Computed values

| Crystal | Symmetry | System | Functional | Cell volume per atom [Å3/atom] |
|---|---|---|---|---|
| B2NP | P-4m2 | at a pressure of 4 GPa | PET-OMAD-S (machine-learned potential) | 8 |